Computed values

Compound  Space group  Case  Theory  Remark  Result
Ti$_6$MoW$_3$Rh$_2$  I4mm  -  PET-OMat-S (machine-learned potential)  -  heat of formation -0.28 eV/atom
Pb$_2$TaRuO$_6$  R$\bar{3}$  -  DFT (r2SCAN)  -  unit-cell parameter a 5.678 Å; unit-cell parameter c 13.75 Å; mass density 10.28 g/cm³; mean nearest-neighbor separation 2.119 Å; minimum distance between any two atoms 1.987 Å
Ga$_3$AlSeTe$_5$  Cm  substitutional Bi on the Te site (BiTe) (site 2 of 5), 1/15 substitution  revPBE0  doubtful: a missing or small moment may come from starting with too little spin, or none  net spin magnetic moment per cell 0.000 μB; largest on-site spin moment 0.000 μB
Nb$_3$Ag$_2$  I4/mmm  -  PET-MAD-S 1.6 (machine-learned potential)  -  average volume per atom 17.7 Å³/atom
AgZn$_2$MnS$_4$  I$\bar{4}$2m  substitutional Ga on the Zn site (GaZn), 1/8 substitution  DFT (r2SCAN)  -  substitutional energy -0.60 eV
Pt2NiCuAl6  P3m1  (11-20) surface, 4.1 Å film  DFT (r2SCAN)  -  work function φ 4.70 eV
Ni$_4$Cu$_3$  I4/mmm  neutral vacancy on the Ni sublattice (VNi) (site 2 of 2), 35-atom cell, Cu-rich growth conditions  DFT (PBEsol)  -  E$_{form}$ 1.56 eV
(110)-oriented ZrRh$_5$In$_4$ surface  P4/mmm  slab thickness = 9.2 Å  PET-OMAD-S (machine-learned potential)  -  surface energy per unit area 1.18 J m-2
ZrSnS$_4$  -  neutral S on the Sn site (SSn) in a sheet, 36-atom simulation cell  HSE12s  doubtful  ionization potential (IP) 7.31 eV
fluorite-type platinum dialuminide  Fm$\bar{3}$m  substitutional In on the Pt site (InPt), 1/16 substitution  DFT (r2SCAN)  -  unit-cell parameter a 5.934 Å; ⟨d$_{NN}$⟩ (dopant site, 8-fold coordination) 2.761 Å; relative change in mean atomic volume 1.489 %
Rh$_2$PtCuAl$_8$  C222  substitutional Pd on the Cu site (PdCu), 1/4 substitution  DFT (PBEsol)  -  substitutional energy -1.16 eV
CoTeS2  R-3m  neutral Co-on-S antisite, 28-atom cell  DFT (r2SCAN)  -  mean outward displacement of first-shell atoms from the defect site 0.064 Å; maximum host-atom displacement 0.593 Å